{"compound": "C11H4O3S2", "space_group": "P21, No. 4", "method": "r2SCAN+rVV10", "C–H nearest-neighbor distance [Å]": 1.08, "C–O nearest-neighbor distance [Å]": 1.22, "nearest-neighbour C–C distance [Å]": 1.39, "C–S nearest-neighbor distance [Å]": 1.69}
{"compound": "Mg5Sb4", "space_group": "Cmce, No. 64", "method": "r2SCAN meta-GGA", "Sb 5s orbital occupancy per atom": 1.8, "band center ε_5s − EF of occupied Sb states [eV]": -9.50, "Sb 5p orbital occupancy per atom": 4.6, "band center ε_5p − EF of occupied Sb states [eV]": -2.80}
{"compound": "Pd9Ag2Au", "space_group": "P4/mmm", "method": "r2SCAN meta-GGA", "Pd–Ag nearest-neighbor distance [Å]": 2.79, "nearest-neighbour Pd–Pd distance [Å]": 2.79, "Pd–Au nearest-neighbor distance [Å]": 2.80}
{"compound": "GaIrNi2", "space_group": "P4/mmm, No. 123", "method": "r2SCAN meta-GGA", "magnitude of the Ga quadrupole coupling constant [MHz]": 18.1, "highest ν_NQR(Ga) [MHz]": 9.07}
{"compound": "AlGaNa2S4", "space_group": "I-4, No. 82", "method": "r2SCAN shifted to the HSE06 gap", "absorption threshold for vertical transitions at α = 1 μm⁻¹ [eV]": 4.39, "calculated E_onset − Eg [eV]": 0.11, "absorption threshold for vertical transitions at α = 10 μm⁻¹ [eV]": 5.02, "α at 589 nm (direct transitions only) [per μm]": 0.00, "ideal PCE at 0.5 μm absorber thickness (direct transitions only) [%]": 0.0}
{"compound": "LaCeAl2O6", "space_group": "R32", "method": "r2SCAN+U", "depth of the other spin channel's band edge below the valence band maximum [eV]": 2.17, "opposite-spin CBM relative to the overall CBM [eV]": 0.29}
{"compound": "SbTeSe", "space_group": "C2/m, No. 12", "method": "r2SCAN+rVV10", "shear modulus [GPa]": 13.4, "elastic modulus (E) [GPa]": 34.2, "Poisson's ratio ν": 0.28, "density [g/cm^3]": 5.96, "bulk modulus −V(∂P/∂V) [GPa]": 25.8, "universal anisotropy index A^U": 3.4}
{"compound": "PtIrLa", "space_group": "P-6m2, No. 187", "method": "r2SCAN meta-GGA", "Bader volume averaged over La sites [Å^3]": 20.4, "Bader volume averaged over Ir sites [Å^3]": 23.7, "Bader volume averaged over Pt sites [Å^3]": 23.6}
{"compound": "CoInNbS3", "space_group": "P21/m", "method": "r2SCAN meta-GGA", "EFG tensor eigenvalue Vzz for Co [×10²¹ V/m²]": 3.46, "EFG asymmetry parameter η at the Co site": 0.70, "magnitude of the Co quadrupole coupling constant [MHz]": 35.1, "highest ν_NQR(Co) [MHz]": 7.14, "EFG tensor eigenvalue Vzz for In [×10²¹ V/m²]": 4.82, "EFG asymmetry parameter η at the In site": 0.93}
{"compound": "IrRu5W2", "space_group": "Amm2, No. 38", "method": "r2SCAN meta-GGA", "Im ε_inter at ħω = 0.5 eV": 129, "Im ε_inter at ħω = 0.75 eV": 53, "Im ε_inter at ħω = 1 eV": 38, "Im ε_inter at ħω = 1.25 eV": 37, "Im ε_inter at ħω = 1.5 eV": 39, "Im ε_inter at ħω = 2 eV": 40}
{"compound": "Bi2Sc2Na2O", "space_group": "I4/mmm, No. 139", "method": "r2SCAN meta-GGA", "cell volume per atom [Å^3/atom]": 23.4}
{"compound": "RhCu5Au6", "space_group": "Immm", "method": "r2SCAN meta-GGA", "calculated band gap Eg [eV]": 0.00}
{"compound": "SrNi2In5", "space_group": "Immm", "method": "r2SCAN meta-GGA", "real relative permittivity (n² − k²) at 633 nm": -4.8, "imaginary permittivity ε″ at 633 nm": 17}
{"compound": "CrSeI", "space_group": "Cmcm", "method": "r2SCAN+rVV10", "Curie temperature (Tc) [K]": 182, "mean-field transition temperature TMF [K]": 369, "TCW [K]": 369, "bandwidth of the spin-wave dispersion [meV]": 92}
{"compound": "PuNpNa2S4", "space_group": "P2/m, No. 10", "method": "r2SCAN meta-GGA", "Np–S nearest-neighbor distance [Å]": 2.81, "Pu–S nearest-neighbor distance [Å]": 2.81, "Na–S nearest-neighbor distance [Å]": 2.95}
{"compound": "KAlSn2F8", "space_group": "P-1", "method": "r2SCAN meta-GGA", "calculated Eg^dir (with SOC) [eV]": 4.45}
{"compound": "CdMgSe2", "space_group": "Pc, No. 7", "method": "r2SCAN+rVV10", "average Bader charge of Mg [e]": 1.65, "average Bader charge of Cd [e]": 0.81, "average Bader charge of Se [e]": -1.23}
{"compound": "ScHfZn3", "space_group": "Cmcm", "method": "r2SCAN meta-GGA", "Sc 3d partial density of states at the Fermi level per eV per Sc atom": 1.37, "Hf 5d partial density of states at the Fermi level per eV per Hf atom": 1.37, "Zn 3d partial density of states at the Fermi level per eV per Zn atom": 0.020}
{"compound": "GaIrNiV", "space_group": "I-4m2, No. 119", "method": "r2SCAN meta-GGA", "EFG tensor eigenvalue Vzz for V [×10²¹ V/m²]": 2.49, "EFG asymmetry parameter η at the V site": 0.00, "magnitude of the V quadrupole coupling constant [MHz]": 3.13, "highest ν_NQR(V) [MHz]": 0.670, "EFG tensor eigenvalue Vzz for Ni [×10²¹ V/m²]": -1.84, "EFG asymmetry parameter η at the Ni site": 0.00}
{"compound": "Sr2LaMn2O7", "space_group": "I4/mmm", "method": "r2SCAN+U", "Bader volume averaged over Sr sites [Å^3]": 16.2, "Bader volume averaged over La sites [Å^3]": 17.0, "Bader volume averaged over Mn sites [Å^3]": 6.8, "Bader volume averaged over O sites [Å^3]": 12.5}
{"compound": "Na2Al2O7B2", "space_group": "P-31c, No. 163", "method": "r2SCAN meta-GGA", "Al 3p orbital occupancy per atom": 0.7, "occupied Al 3p band centre relative to the VBM [eV]": -3.29, "B 2p orbital occupancy per atom": 1.1, "occupied B 2p band centre relative to the VBM [eV]": -4.04, "O 2p orbital occupancy per atom": 5.1, "occupied O 2p band centre relative to the VBM [eV]": -2.22}
{"compound": "LiCm2OsO6", "space_group": "P21/c, No. 14", "system": "189Os nuclear gamma resonance (NGR) spectrum", "method": "r2SCAN meta-GGA", "Os isomer shift relative to a ¹⁸⁹Ir source [mm/s]": -0.14}
{"compound": "WZrSrO6", "space_group": "P-31c, No. 163", "method": "r2SCAN meta-GGA", "r2SCAN Eg w/o SOC [eV]": 3.98}
{"compound": "PdZr3N", "space_group": "Cmcm, No. 63", "method": "r2SCAN meta-GGA", "remark": "metallic, and in good metals electrons carry most of the heat", "Pugh's ratio B/G": 2.17, "speed of sound (longitudinal) [km/s]": 5.86, "S-wave velocity VS [km/s]": 3.13, "mean acoustic wave velocity [km/s]": 3.50, "Debye temperature θD [K]": 404, "amorphous limit of the lattice thermal conductivity [W/mK]": 1.0}